DFT results

* surface-bound C atom on Al-terminated NiAl(100): r2SCAN+rVV10//rev-vdW-DF2 (remark: the same calculation in rev-vdW-DF2 missed its lab check) formation energy (against CH4(g) and H2(g)) 1.08 eV
* CH₂C(O)CHCCH adsorbed on the Al/Ir-terminated (110) surface of IrAl precovered with Al at 11.7 nm⁻², 1.02 nm² cell: rev-vdW-DF2 (remark: the surface itself rearranges) shortest bond from adsorbate C to surface Al 2.02 Å, shortest bond from adsorbate O to surface Al 1.87 Å, longest C-C bond length within the adsorbate 1.45 Å, C-O bond length within the adsorbate 1.40 Å
* the reaction SiBr2I* → SiBrI* + Br* on Mo/Si-terminated tetragonal MoSi2(110): optB88-vdW//rev-vdW-DF2 (remark: the same calculation in rev-vdW-DF2 missed its lab check) activation barrier from the adsorbed reactant 0.06 eV
* orthorhombic Hf1 O2 (No. 29), yttrium–silicon defect pair (YHf–SiHf), charge 0, spin 1/2, about C1 symmetry, nucleus: Si with 4 O at 1.67 to 1.71 Å, part of the defect, 2.77 Å from the atom with the most spin: HSE06 (remark: a lower, rearranged state exists; the electron may be partly the host's own; the isotropic part lacks core polarization) isotropic ²⁹Si hyperfine coupling a 2.17 MHz, axial ²⁹Si hyperfine coupling b (A∥ = a + 2b) -0.38 MHz
* alpha-cristobalite SiO₂ (101) surface carrying 4.9 × 10¹⁴ single silanols/cm², band of the Mo-O stretch of O bonded to Mo and Si (mixed with the Si-O stretch of O bonded to Mo and Si; one mode per cell) at the reacting site before the step O-MoCl4* + SiH4 → O-MoHCl3* + SiH3Cl (earlier: MoCl5 binds at O-H and loses Cl as HCl), 1.6 nm² cell: GGA-PBEsol (remark: not checked against measurements) infrared intensity (per cell, field normal to the surface) 370 km/mol
* amorphous Si3N4 with 4.3 NH2 and 4.3 NH per nm², band of the symmetric N-H stretch of weakly hydrogen-bonded NH2 bonded to Si (mixed with the symmetric N-H stretch of weakly hydrogen-bonded NH2 bonded to Hf and Si; one mode per cell) at the reacting site after the step N-H* + HfCl4 → N-HfCl3* + HCl, 1.2 nm² cell: r2SCAN+rVV10 (remark: such values missed their lab check in r2SCAN+rVV10; one small patch, and a learned potential made the glass; the product may have lower forms) harmonic wavenumber 3445 cm-1, harmonic wavenumber with D in place of H 2493 cm-1
* homogeneous gas reaction Ga(CH₃)₃ + NH₂ → Ga(CH₂)(CH₃)₂ + NH₃ (abstraction route): ωB97M-V//ωB97X-D3(BJ) reaction enthalpy at 298 K -32.0 kJ/mol, Gibbs energy of reaction at 100 °C and 1 bar -34.1 kJ/mol, Gibbs energy of reaction at 200 °C and 1 bar -35.1 kJ/mol, Gibbs energy of reaction at 300 °C and 1 bar -36.2 kJ/mol, Gibbs energy of reaction at 400 °C and 1 bar -37.4 kJ/mol
* amorphous Ga-Zn-O with Ga:Zn = 1:1, O atom (bonded to 2 Ga and 1 Zn; 2.89 Å from the defect) at interstitial H (charge +1; as a hydroxyl; nearest metals Ga at 2.4 Å, Ga at 2.5 Å, Ga at 2.6 Å, Zn at 2.9 Å and Zn at 3.1 Å): r²SCAN (remark: such values missed their lab check; a learned potential made the glass; includes a lasting rearrangement of the glass) quadrupole coupling C_Q of ¹⁷O 5.66 MHz, field-gradient asymmetry η 0.13
* Zn on Al's site near the interface of amorphous Al2O3 on amorphous InGa3Zn2O8, 0.2 Å into the amorphous Al2O3 from interface 2, at a site bonded to 4 O: HSE06 (remark: one site in one model) net spin moment (charge state +1) 0.00 μB, length of the Zn atom's shortest bond, to O (charge state +1) 1.859 Å, intrinsic atomic orbital (IAO) charge of the Zn atom (charge state +1) 1.51 e
* amorphous mixed oxide of indium, gallium and zinc in the atomic proportions 1:1:2, Zn atom (bonded to 4 O; 3.80 Å from the defect) at an O vacancy holding one H (charge -1; as H on metal; the missing O was bonded to 2 Ga and 1 Zn; nearest metals Ga at 1.5 Å, Ga at 1.7 Å, Zn at 2.1 Å, Zn at 3.2 Å and Zn at 3.4 Å): r²SCAN (remark: not checked against measurements; a learned potential made the glass; metals trap two of the electrons, and in HSE06 such forms are almost never as stable as charge +1; without the cell's charged background, about 0.2 eV higher per unit of positive charge; with the core hole its sign may differ) initial-state Zn 1s binding-energy shift (relative to its element's mean in the defect-free film) 0.44 eV, initial-state Zn 1s binding-energy shift (relative to the same atom without the defect) -0.28 eV
* amorphous In-Ga oxide (In:Ga = 2:1), 13 O atoms (those within 4 Å of the defect) at an O vacancy (charge +2; the missing O was bonded to 4 In; nearest metals In at 2.2 Å, In at 2.4 Å, In at 2.6 Å, In at 2.7 Å and In at 3.5 Å): r²SCAN (remark: not checked against measurements; a learned potential made the glass; without the cell's charged background, about 0.2 eV higher per unit of positive charge) mean initial-state O 1s binding-energy shift (relative to the same atoms without the defect) 0.25 eV
* amorphous InGaZnO₄ quenched at 3 K/ps, O atom (bonded to 2 Ga and 2 Zn; 3.67 Å from the defect) at interstitial H (charge +1; as a hydroxyl; nearest metals Ga at 2.4 Å, Zn at 2.5 Å, In at 2.9 Å, Zn at 3.0 Å and Ga at 3.3 Å): r²SCAN (remark: such values missed their lab check; a learned potential made the glass; the sign means little, as η is near 1) quadrupole coupling C_Q of ¹⁷O 3.26 MHz, field-gradient asymmetry η 0.93